DFT results

Sr₃CoRuO₆ in No. 15, T = 300 K; r2SCAN+U; frequency ω at which the normalized cumulative κ_L of 100 nm grains reaches 50% 69 cm-1; frequency ω at which the normalized cumulative κ_L of 100 nm grains reaches 90% 184 cm-1
GeP₂S₆ in No. 146, T = 600 K; r2SCAN+rVV10; lattice thermal conductivity 3.0 W/(m·K); lattice contribution to thermal conductivity in the isotopically pure limit 3.1 W/(m·K); lattice thermal conductivity including grain-boundary scattering (100 nm grains) 2.2 W/(m·K); lattice thermal diffusivity (D_lat) 1.6 mm²/s; volumetric heat capacity at constant volume 1.86 MJ/(m³ K); heat-capacity-weighted anharmonic phonon linewidth as a percentage of frequency 3.7
Ba₇SrTi₈O₂₄ in No. 107, O 1s XPS peak; HSE06; BE relative to the VBM 526.40 eV
La3SbO4Cl4 in Pmm2, at 300 K; r2SCAN; lattice thermal conductivity 2.1 W/(m·K); lattice contribution to thermal conductivity in the isotopically pure limit 2.1 W/(m·K); lattice thermal conductivity including grain-boundary scattering (100 nm grains) 1.8 W/(m·K); lattice thermal diffusivity (D_lat) 1.1 mm²/s; volumetric heat capacity at constant volume 1.90 MJ/(m³ K); heat-capacity-weighted anharmonic phonon linewidth as a percentage of frequency 3.9
orthorhombic perovskite NdScO₃, holes; r2SCAN + spin-orbit coupling; maximum S²σ/τ at 300 K 18 ×10¹⁰ W/(m K² s); maximum S²σ/τ at 600 K 29 ×10¹⁰ W/(m K² s); maximum S²σ/τ at 900 K 30 ×10¹⁰ W/(m K² s)
BaAu₂SnSe₃S in No. 1, n-type carriers; r2SCAN + spin-orbit coupling (remark: The undoped crystal's own electrons and holes change the coefficient by 10 μV/K or more up to 10¹⁸ per cm³ at 900 K, and the second set's often at heavier doping and lower temperature too. Those values hang on the gap, and on giving electrons and holes the same relaxation time. r2SCAN usually makes a gap too narrow. HSE06 gives these bands a gap of 1.29 eV); maximum PF/τ at 300 K with a Seebeck coefficient of at least 100 μV/K in magnitude 5.0 ×10¹⁰ W/(m K² s)
ScIn(BO3)2 in R-3; r2SCAN; rms thermal displacement of Sc atoms parallel to c at 298 K 0.065 Å; rms displacement of Sc perpendicular to c at 298 K 0.065 Å; rms thermal displacement of In atoms parallel to c at 298 K 0.064 Å; rms displacement of In perpendicular to c at 298 K 0.062 Å; rms thermal displacement of B atoms parallel to c at 298 K 0.075 Å; rms displacement of B perpendicular to c at 298 K 0.064 Å
ZnCrP2O7 in P-1, at 300 K; r2SCAN+U; κ_ph ∥ a 2.8 W/(m·K); κ_lat (b axis) 3.5 W/(m·K); lattice thermal conductivity along the c axis 2.2 W/(m·K)
MgRh₄Zn₂Ge in No. 123; r2SCAN; phonon energy at 50% accumulation of the 77 K electrical resistivity 15 meV
Cd₂BeO₃ in No. 36; r2SCAN (remark: signs depend on the cell's orientation); ionic Pockels tensor component r33^ion -0.45 pm/V; ionic Pockels tensor component r13^ion 1.27 pm/V; ionic Pockels tensor component r51^ion 0.58 pm/V; ionic Pockels tensor component r23^ion 0.87 pm/V; ionic Pockels tensor component r42^ion 0.49 pm/V
BiMnO(AsO₄) in No. 2, T = 600 K; r2SCAN+U; median free path ℓ of the phonons that carry heat 14 nm; median heat-carrier speed 2.2 km/s; median phonon lifetime (heat-carrying modes) 6.0 ps
C₁₂H₂₄Br₂CaN₆O₇ in No. 5; r2SCAN+rVV10 and r2SCAN; elastic stiffness C44 6.3 GPa; elastic stiffness C55 7.3 GPa; elastic stiffness C66 8.4 GPa; elastic stiffness C15 -5.7 GPa; elastic stiffness C25 -1.0 GPa; elastic stiffness C35 -3.3 GPa
Sr₂GaSiP in No. 11, T = 600 K; r2SCAN+rVV10; wavenumber below which vibrational modes carry 50% of the heat current 47 cm-1; wavenumber below which vibrational modes carry 90% of the heat current 115 cm-1
InI in Cmcm; r2SCAN and r2SCAN+rVV10; optical permittivity ε_opt 9.10; ionic part of the relative permittivity 35.4; refractive index 3.02; n_max − n_min 0.272; normal-incidence reflectivity from ε_∞ 0.252; optical polarizability 12.5 Å³ per formula unit [measured: electronic permittivity = 7.7]
Sr₃Ni₂O₅ in No. 71; r2SCAN+U; wavenumber of the most intense infrared band 535 cm-1; highest infrared intensity among the vibrational modes 1905 km/mol; infrared intensity sum 6855 km/mol; maximum polar-mode LO frequency ω_LO 670 cm-1
Cd₃ZnO₄ in No. 31; r2SCAN; energy above the ground-state hull 62 meV atom⁻¹; cohesive energy per atom 3.30 eV per atom; mass per unit volume 6.45 g cm⁻³